{"compound": "NbW3Se5Te3", "space_group": "P3m1", "system": "neutral Se vacancy (site 1 of 5), 36-atom cell, from the pure elements", "method": "HSE06", "remark": "doubtful: it includes the strain energy of another functional's geometry", "defect formation enthalpy ΔH_f [eV]": 3.46}